Calculated properties

Q: What does r2SCAN give for ZnPt3Ag2 [P4/mmm] (remark: without LO-TO splitting)?
A: The highest optical phonon frequency at Γ is 216 cm⁻¹.

Task: estimate the PBEsol result for RuWVTa [P4mm] (-3% [110] uniaxial strain) (remark: without LO-TO splitting).
Answer: highest optical phonon frequency at Γ 302 cm⁻¹

Q: What does HSE06 give for ordered Cd0.5Zn0.5Se0.75Te0.25 [Pm] (remark: without LO-TO splitting)?
A: The highest optical phonon frequency at Γ is 204 cm⁻¹.

Q: What does HSE06 give for PtScMg [I4mm] (in the MgScNi lattice) (remark: without LO-TO splitting)?
A: The highest optical phonon frequency at Γ is 312 cm⁻¹.

Q: What does r2SCAN give for ZnN6 [C2] (remark: without LO-TO splitting)?
A: The highest optical phonon frequency at Γ is 2233 cm⁻¹.

Q: What does PBEsol give for CuIn2O4 [P4/ncc] (remark: not the ground state; without LO-TO splitting)?
A: The highest optical phonon frequency at Γ is 577 cm⁻¹.

Task: estimate the HISS result for InAl3P3As [P3m1] (on the lattice of InGa3P3As) (remark: without LO-TO splitting).
Answer: highest optical phonon frequency at Γ 477 cm⁻¹

Task: estimate the r2SCAN result for Al4NiLaGe2 [R-3m] (remark: without LO-TO splitting).
Answer: highest optical phonon frequency at Γ 336 cm⁻¹

Task: estimate the LDA result for SnO [Pmn21] (+2.25% [100]/[010] shear strain) (remark: without LO-TO splitting).
Answer: highest optical phonon frequency at Γ 479 cm⁻¹

Task: estimate the MACE-MPA-0 (machine-learned potential) result for Hf2Cr3Mn [R-3m] (remark: without LO-TO splitting).
Answer: highest optical phonon frequency at Γ 343 cm⁻¹

Task: estimate the PBEsol result for HfTiGe [P4/nmm] (remark: without LO-TO splitting).
Answer: highest optical phonon frequency at Γ 264 cm⁻¹

Task: estimate the PET-OMat-S (machine-learned potential) result for La4Ga3Si5 [Cm] (remark: without LO-TO splitting).
Answer: highest optical phonon frequency at Γ 379 cm⁻¹

Task: estimate the r2SCAN result for ZnAgAu2 [P4/mmm] (P = 4 GPa) (remark: without LO-TO splitting).
Answer: highest optical phonon frequency at Γ 182 cm⁻¹

Task: estimate the PBEsol result for MgHg6Te7 [R3m] (+1.6% uniaxial strain along [0001]) (remark: without LO-TO splitting).
Answer: highest optical phonon frequency at Γ 249 cm⁻¹

Q: What does vdW-DF3-opt1 give for InKSe2 [P-3m1] (remark: without LO-TO splitting)?
A: The highest optical phonon frequency at Γ is 195 cm⁻¹.

Task: estimate the r2SCAN result for PbCaBa2Se4 [P2/m] (remark: without LO-TO splitting).
Answer: highest optical phonon frequency at Γ 181 cm⁻¹